HSE06 run on H at an interstitial site near the interface between (1-100)-oriented 4H-SiC and its SiO2 overlayer, 1.8 Å into the 4H-SiC from interface 2, bonded to 1 Si at charge +1, bonded to 1 Si at charge -1 (remark: one site in one model; shallow levels aren't counted; includes a wider rearrangement of the stack; involves a charge that breaks a bond of the interface's own; the defect moves or rebonds away from this site) finished: q(EF = E_VBM), 4H-SiC = 1 e, equilibrium charge state at EF = EC in 4H-SiC = -1 e
r2SCAN run on H at an interstitial site near the interface between (0001)-oriented 4H-SiC and its Al2O3 overlayer, 0.2 Å into the amorphous Al2O3 from interface 2, the C face, (000-1), of 4H-SiC against Al2O3, bonded to 1 C at charge +1, bonded to 1 C at charge -1 (remark: one site in one model; shallow levels aren't counted; includes a wider rearrangement of the stack) finished: q(EF = E_VBM), 4H-SiC = 1 e, equilibrium charge state at EF = EC in 4H-SiC = -1 e